When CuO<sub>2</sub> (space group No. 61) is calculated with r²SCAN+U, the volumetric mass density is 5.40 g cm⁻³ and the energy relative to the most stable decomposition products is 125 meV per atom.
We ran PBEsol on LaCu3O4 (space group Pm-3n) and found that its volumetric mass density is 7.04 g cm⁻³, its energy relative to the most stable decomposition products is 33 meV per atom and its DOS at the Fermi level is 0.45 per eV per atom.
When ScInAl2O6 (space group P-3m1) is calculated with r²SCAN, the volumetric mass density is 4.84 g cm⁻³, the energy relative to the most stable decomposition products is 73 meV per atom and the crystal binding energy relative to isolated atoms is 6.07 eV per atom.
We ran r²SCAN+rVV10 on CuInSe<sub>2</sub> (space group No. 10) and found that its volumetric mass density is 5.72 g cm⁻³ and its crystal binding energy relative to isolated atoms is 3.53 eV per atom. Measurements on CuInSe2 (I-42d) find a cohesive energy of 3.239 eV per atom (heat of atomization). Measurements on CuInSe2 (chalcopyrite, I-42d) find a density of 5.77 g/cm³.
When Ba<sub>2</sub>BiScO<sub>6</sub> (space group No. 225) is calculated with r²SCAN, the volumetric mass density is 7.04 g cm⁻³ and the crystal binding energy relative to isolated atoms is 5.42 eV per atom.
We ran r²SCAN on La<sub>4</sub>Ni<sub>15</sub>Br (space group No. 166) and found that its volumetric mass density is 7.92 g cm⁻³, its energy relative to the most stable decomposition products is 137 meV per atom, its crystal binding energy relative to isolated atoms is 4.59 eV per atom and its DOS at the Fermi level is 0.51 per eV per atom.
When Co6GeSi (space group Pmmn) is calculated with r²SCAN, the volumetric mass density is 8.60 g cm⁻³, the energy relative to the most stable decomposition products is 19 meV per atom, the crystal binding energy relative to isolated atoms is 4.74 eV per atom and the DOS at the Fermi level is 0.72 per eV per atom.
When Y<sub>2</sub>Te<sub>3</sub> (space group No. 12) is calculated with r²SCAN+D4, the volumetric mass density is 5.33 g cm⁻³ and the energy relative to the most stable decomposition products is 51 meV per atom.
We ran r²SCAN on SnYO2F (space group P4/nmm) and found that its volumetric mass density is 5.64 g cm⁻³, its energy relative to the most stable decomposition products is 52 meV per atom and its crystal binding energy relative to isolated atoms is 5.84 eV per atom.
We ran r²SCAN on BaYAgSeS<sub>2</sub> (space group No. 11) and found that its volumetric mass density is 5.08 g cm⁻³, its energy relative to the most stable decomposition products is 2 meV per atom and its crystal binding energy relative to isolated atoms is 4.80 eV per atom.
When PbCeSi<sub>2</sub>O<sub>8</sub> (space group No. 119) is calculated with r²SCAN, the volumetric mass density is 5.99 g cm⁻³, the energy relative to the most stable decomposition products is 98 meV per atom and the crystal binding energy relative to isolated atoms is 5.82 eV per atom.
When Zn<sub>5</sub>Ga<sub>16</sub>Sn<sub>3</sub>SbAs<sub>23</sub> (space group No. 1) is calculated with r²SCAN, the volumetric mass density is 5.34 g cm⁻³, the energy relative to the most stable decomposition products is 63 meV per atom, the crystal binding energy relative to isolated atoms is 3.05 eV per atom and the DOS at the Fermi level is 0.19 per eV per atom.
When Cu<sub>16</sub>Cd<sub>8</sub>Sn<sub>7</sub>MoTe<sub>24</sub>Se<sub>7</sub>F (space group No. 8) is calculated with r²SCAN+rVV10, the volumetric mass density is 5.95 g cm⁻³, the energy relative to the most stable decomposition products is 84 meV per atom and the crystal binding energy relative to isolated atoms is 3.20 eV per atom.
When Ag<sub>2</sub>CuPO<sub>4</sub> (space group No. 1) is calculated with r²SCAN, the volumetric mass density is 6.10 g cm⁻³, the energy relative to the most stable decomposition products is 67 meV per atom and the crystal binding energy relative to isolated atoms is 4.30 eV per atom.
When LuPaO4 (space group I41/amd) is calculated with r²SCAN, the volumetric mass density is 10.37 g cm⁻³, the energy relative to the most stable decomposition products is -126 meV per atom and the crystal binding energy relative to isolated atoms is 7.66 eV per atom.
We ran r²SCAN on CaLaCu<sub>4</sub> (space group No. 191) and found that its volumetric mass density is 5.97 g cm⁻³, its energy relative to the most stable decomposition products is 27 meV per atom, its crystal binding energy relative to isolated atoms is 3.72 eV per atom and its DOS at the Fermi level is 0.60 per eV per atom.
We ran r²SCAN on NaMg<sub>15</sub>Hf<sub>15</sub>CrB<sub>64</sub> (space group No. 191) and found that its volumetric mass density is 6.72 g cm⁻³, its energy relative to the most stable decomposition products is 44 meV per atom, its crystal binding energy relative to isolated atoms is 5.99 eV per atom and its DOS at the Fermi level is 0.12 per eV per atom.
We ran r²SCAN on La2ZrO5 (space group Pnma) and found that its volumetric mass density is 5.65 g cm⁻³ and its crystal binding energy relative to isolated atoms is 7.21 eV per atom.
We ran PBEsol on Ag2Ti4O9 (space group P-1) and found that its volumetric mass density is 4.88 g cm⁻³ and its energy relative to the most stable decomposition products is 37 meV per atom.
We ran r²SCAN+rVV10 on CsLi<sub>17</sub>VSb<sub>5</sub>S<sub>24</sub> (space group No. 1) and found that its volumetric mass density is 2.58 g cm⁻³, its energy relative to the most stable decomposition products is 37 meV per atom and its crystal binding energy relative to isolated atoms is 3.53 eV per atom.
When OsPt3Sb3As3Te2 (space group P1) is calculated with r²SCAN+rVV10, the volumetric mass density is 10.76 g cm⁻³, the crystal binding energy relative to isolated atoms is 4.48 eV per atom and the DOS at the Fermi level is 0.057 per eV per atom.
When Mg<sub>2</sub>Sc<sub>2</sub>Zr<sub>2</sub>N<sub>3</sub> (space group No. 164) is calculated with r²SCAN, the volumetric mass density is 4.33 g cm⁻³, the crystal binding energy relative to isolated atoms is 5.51 eV per atom and the DOS at the Fermi level is 0.438 per eV per atom.
When CaHgSn<sub>2</sub>As<sub>2</sub> (space group No. 164) is calculated with r²SCAN+rVV10, the volumetric mass density is 6.60 g cm⁻³, the crystal binding energy relative to isolated atoms is 3.15 eV per atom and the DOS at the Fermi level is 0.23 per eV per atom.
When Hf<sub>5</sub>NbS<sub>8</sub> (space group No. 6) is calculated with r²SCAN, the volumetric mass density is 6.88 g cm⁻³, the energy relative to the most stable decomposition products is 50 meV per atom, the crystal binding energy relative to isolated atoms is 6.04 eV per atom and the DOS at the Fermi level is 0.21 per eV per atom.